When La2Rh4Sb3Te (space group P-4m2, no. 115) is calculated with r²SCAN, the La-5d N(EF) per eV per La atom is 0.66, the La-4f N(EF) per eV per La atom is 0.13, the Rh-4d N(EF) per eV per Rh atom is 0.70, the Sb-5s N(EF) per eV per Sb atom is 0.059, the Sb-5p N(EF) per eV per Sb atom is 0.42 and the Te-5s N(EF) per eV per Te atom is 0.12.
When La8IrPt2C (space group P2/m, no. 10) is calculated with r²SCAN, the bulk resistivity times mean free path along the axis where the product is largest is 44.1 ×10⁻¹⁶ Ω m².
When EuNbF6 (space group R-3m, no. 166) is calculated with r²SCAN, the per-atom electron population of the occupied F(2p) states is 5.5 and the normalized first moment of the occupied F 2p projected density of states about the VBM is -7.14 eV.
We ran r²SCAN on Tb2Ru2O7 (space group Fd-3m) and found that its electron effective mass is 1.30 mₑ.
We ran r²SCAN on Ti2NiIr2CuAl2 (space group P-4m2) and found that its modulus of the Ni atomic spin moment with SO coupling is 0.76 Bohr magnetons.
When Nb2Fe3Ge (space group P63/mmc, no. 194) is calculated with r²SCAN, the bulk modulus K is 175 GPa.
When Pd3PtAl3Ge (space group R3, no. 146) is calculated with r²SCAN, the volume is 14.6 Å3/atom.
We ran r²SCAN on CaCo2Si (space group R-3m) and found that its mean net atomic charge of Ca from Bader analysis is 1.40 e, its mean net atomic charge of Co from Bader analysis is -0.46 e and its mean net atomic charge of Si from Bader analysis is -0.47 e.
We ran r²SCAN on ZrZnGe (space group I4/mmm, no. 139) and found that its volume is 17.4 Å3/atom.
We ran r²SCAN on Dy2Cu12Ga5 (space group R-3m, no. 166) and found that its interband contribution to ε2 at 0.5 eV is 133, its interband contribution to ε2 at 0.75 eV is 87, its interband contribution to ε2 at 1 eV is 54, its interband contribution to ε2 at 1.25 eV is 32, its interband contribution to ε2 at 1.5 eV is 22 and its interband contribution to ε2 at 2 eV is 12.
We ran r²SCAN on PtAg (space group P-6m2) and found that its unscreened Drude plasma frequency ħω_p is 7.21 eV, its minimum principal-axis bare plasma energy ħω_p,min is 5.69 eV, its energy of the lowest-lying plasmon is 22.59 eV, its negative of the ratio of the real to the imaginary part of the permittivity at 633 nm is 0.48, its opaque-surface solar absorptance α_sol is 33 % and its daylight transmittance of a 10 nm film is 30 %.
We ran r²SCAN on NbPd6Sb (space group P4/mmm, no. 123) and found that its bulk modulus K is 177 GPa.